Calculated properties

Task: estimate the r2SCAN result for monoclinic Sr8Sn2Si (space group C2/m).
Answer: elastic shear modulus 13.2 GPa, E-modulus 33.3 GPa, Poisson's ratio ν 0.26, density 3.70 g/cm³, K 21.7 GPa and universal elastic anisotropy index 1.2

Task: estimate the r2SCAN+rVV10 result for rhombohedral SrAg3Se3 (space group R-3).
Answer: width of the hyperbolic region 0.00 eV and ⟨ε2^inter⟩ (800–2500 nm) 6.5

Task: estimate the r2SCAN result for tetragonal Ca2LaZn3 (space group P4/mmm).
Answer: E_f -0.27 eV per atom

Q: What does r2SCAN+rVV10 give for monoclinic Na2ZrTeSe2 (space group C2/m)?
A: The Zr-site Vzz is -1.33 ×10²¹ V/m², the Zr quadrupolar asymmetry parameter ηQ is 0.29, the absolute value of eQV_zz/h at the zirconium nucleus is 5.66 MHz, the position of the highest-frequency peak in the zirconium NQR spectrum is 1.67 MHz, the Te-site Vzz is -9.63 ×10²¹ V/m² and the Te quadrupolar asymmetry parameter ηQ is 0.22.

Q: What does r2SCAN+U give for triclinic CdMn2(P2O7)2 (space group P-1)?
A: The E_hull is 0.0 meV per atom and the density is 3.80 g/cm³.

Task: estimate the r2SCAN result for monoclinic AgPdF4 (space group P21/c).
Answer: Ag 4d orbital occupancy per atom 9.8, Ag 4d-band center vs. VBM (occupied states) -1.38 eV, Pd 4d orbital occupancy per atom 8.0, Pd 4d-band center vs. VBM (occupied states) -3.24 eV, F 2p orbital occupancy per atom 5.6 and F 2p-band center vs. VBM (occupied states) -4.63 eV

Q: What does r2SCAN + spin-orbit coupling give for NaSc(BH4)4 (space group Cmcm)?
A: The valence-band spin splitting Δv is 0.00 meV, the VB spin-splitting coefficient α is 0.00 eV Å, the spin splitting of the conduction band is 0.00 meV and the spin-splitting coefficient αCB is 0.00 eV Å.

Task: estimate the r2SCAN result for tetragonal MoNi4Pt3 (space group I4/mmm).
Answer: absolute value of eQV_zz/h at the nickel nucleus 4.21 MHz and position of the highest-frequency peak in the nickel NQR spectrum 2.17 MHz

Task: estimate the r2SCAN result for monoclinic Y3Ni4Ga2 (space group C2/m).
Answer: stiffness coefficient c11 135 GPa, stiffness coefficient c12 75.1 GPa, stiffness coefficient c13 76.1 GPa, stiffness coefficient c22 180 GPa, stiffness coefficient c23 86.9 GPa and stiffness coefficient c33 154 GPa

Task: estimate the r2SCAN+U result for monoclinic Ba2Fe2O5 (space group C2/c).
Answer: stiffness coefficient c46 -12.0 GPa

Q: What does r2SCAN give for hexagonal HfSe (space group P63/mmc)?
A: The interband imaginary permittivity ε″ at 3 eV is 12 and the interband imaginary permittivity ε″ at 5 eV is 8.5.

Task: estimate the r2SCAN result for Zr5NiSb3 (space group P63/mcm).
Answer: unscreened intraband plasma energy 3.13 eV, minimum Drude plasma frequency over polarization directions 2.21 eV, lowest plasmon energy 17.63 eV, solar absorptivity of the opaque material 47 %, daylight transmission at 10 nm thickness 27 % and width of the hyperbolic region 0.00 eV

Task: estimate the r2SCAN+rVV10 result for monoclinic Sr2Pd3Bi2 (space group C2/m).
Answer: stiffness coefficient c46 0.5 GPa

Task: estimate the r2SCAN+rVV10 result for Mg3Si2O5(OH)4 (space group P63cm).
Answer: energy spacing of the two uppermost valence bands 0.00 eV

Q: What does r2SCAN+U give for SrCo3(PO4)3 (space group Imma)?
A: The elastic shear modulus is 57.7 GPa, the E-modulus is 149 GPa, the Poisson's ratio ν is 0.29, the density is 4.05 g/cm³, the K is 117 GPa and the universal elastic anisotropy index is 0.13.

Task: estimate the r2SCAN + spin-orbit coupling result for monoclinic Na5SnAs3 (space group P21/c).
Answer: valence-band spin splitting Δv 0.00 meV, VB spin-splitting coefficient α 0.00 eV Å, spin splitting of the conduction band 0.00 meV and spin-splitting coefficient αCB 0.00 eV Å

Task: estimate the r2SCAN result for BaMg2AgSi (space group I4mm).
Answer: mean net atomic charge of Ba from Bader analysis 1.22 e, mean net atomic charge of Mg from Bader analysis 1.39 e, mean net atomic charge of Ag from Bader analysis -1.72 e and mean net atomic charge of Si from Bader analysis -2.29 e

Q: What does r2SCAN+rVV10 give for C11H17Br2InN4OS (space group P-1)?
A: The electron m* at 14° relative to [10−1] is 3.9 mₑ, the me* at 18° from b is 5.1 mₑ and the electron m* at 21° relative to [1−11] is 14 mₑ.

Task: estimate the r2SCAN+rVV10 shifted to the HSE06 gap result for monoclinic K3PrNd2S6 (space group C2/m).
Answer: long-wavelength refractive index 2.17, high-frequency dielectric constant 4.72, refractive index at a wavelength of 589 nm 2.28, zero-frequency electronic birefringence Δn(0) 0.120, birefringence at 589 nm 0.152 and Abbe number Vd 13

Task: estimate the r2SCAN+rVV10 result for monoclinic CaAgSn2Te4 (space group P2/m).
Answer: 400–700 nm absorption cross section per volume of a sphere in water in the small-particle limit 7.1 μm²/μm³ and 700–1350 nm absorption cross section per volume of a sphere in water in the small-particle limit 4.2 μm²/μm³

Q: What does r2SCAN+rVV10 give for triclinic C7H4N3OTl (space group P-1)?
A: The Tl-site Vzz is 7.64 ×10²¹ V/m², the Tl quadrupolar asymmetry parameter ηQ is 0.59, the O-site Vzz is 19.6 ×10²¹ V/m², the O quadrupolar asymmetry parameter ηQ is 0.87, the absolute value of eQV_zz/h at the oxygen nucleus is 12.1 MHz and the position of the highest-frequency peak in the oxygen NQR spectrum is 3.27 MHz.

Q: What does r2SCAN give for orthorhombic ZrNiH (space group Cmcm)?
A: The width of the hyperbolic region is 0.00 eV and the ⟨ε2^inter⟩ (800–2500 nm) is 32.

Q: What does r2SCAN give for Fe4Pd5Ag (space group P4/mmm)?
A: The worst-axis ρ0λ is 14.3 ×10⁻¹⁶ Ω m² and the spin polarization of the current is 49 %.

Task: estimate the r2SCAN result for Sc3Pd12In (space group P4/mmm).
Answer: mean net atomic charge of Sc from Bader analysis 1.66 e, mean net atomic charge of Pd from Bader analysis -0.49 e and mean net atomic charge of In from Bader analysis 0.83 e

Q: What does r2SCAN give for tetragonal Sc2RuZnC (space group P4/mmm)?
A: The Bader volume averaged over Sc sites is 11.0 Å³, the Bader volume averaged over Ru sites is 22.0 Å³, the Bader volume averaged over Zn sites is 23.4 Å³ and the Bader volume averaged over C sites is 12.0 Å³.

Q: What does r2SCAN+rVV10 give for triclinic C18H12Br2N2Pd (space group P-1)?
A: The energy spacing of the two uppermost valence bands is 0.00 eV.

Q: What does r2SCAN+U+rVV10 give for cubic K2CdVCl6 (space group Fm-3m)?
A: The electron effective mass mn* (density of states) is 0.71 mₑ, the conduction band effective density of states Nc at room temperature is 1.5e+19 per cm³, the gap to the next-higher conduction band in the same spin channel is 0.22 eV, the effective mass of a hole (m*h) is 4.6 mₑ, the hole density-of-states effective mass is 5.2 mₑ and the NV (300 K) is 3e+20 per cm³.

Task: estimate the r2SCAN result for trigonal TiCu2P2 (space group P-3m1) (remark: metallic, and in good metals electrons carry most of the heat).
Answer: carrier thermal conductivity at room temperature according to the Wiedemann–Franz law 25 W/(m K), B/G 2.03, vl 6.46 km/s, transverse acoustic velocity 3.52 km/s, average sound velocity 3.93 km/s, ΘD 483 K and minimum lattice thermal conductivity κ_min 1.3 W/(m K)

Task: estimate the r2SCAN result for Co8Cu (space group I4/mmm).
Answer: shortest Co–Co bond length 2.45 Å and shortest Co–Cu bond length 2.49 Å

Task: estimate the r2SCAN+U result for rhombohedral Ba2FeOsO6 (space group R-3m).
Answer: net magnetic moment μ 0.20 μB per atom

Task: estimate the r2SCAN result for monoclinic Rb2ThRe2N6 (space group C2/m).
Answer: Rb 4p orbital occupancy per atom 6.0, Rb 4p-band center vs. VBM (occupied states) -10.20 eV, Th 6d orbital occupancy per atom 1.5, Th 6d-band center vs. VBM (occupied states) -3.04 eV, Th 5f orbital occupancy per atom 0.6 and Th 5f-band center vs. VBM (occupied states) -1.79 eV

Task: estimate the r2SCAN result for MgNb3Ir4 (space group P4/mmm).
Answer: bulk modulus K 219 GPa